Computed values

- α-Si3N4 [P31c], Au on Si's site, on the 6c site with 4 N neighbours at a mean 1.74 Å: HSE minimum Au–N interatomic distance in charge state +3 2.11 Å, off-center distance of the Au dopant, charge state +3 1.57 Å, minimum Au–N interatomic distance in charge state +1 1.87 Å, off-center distance of the Au dopant, charge state +1 0.36 Å, minimum Au–N interatomic distance in charge state 0 1.97 Å, off-center distance of the Au dopant, charge state 0 0.35 Å
- wurtzite GaN [P63mc], interstitial Au: HSE minimum Au–N interatomic distance in charge state +1 1.94 Å, minimum Au–N interatomic distance in charge state 0 1.97 Å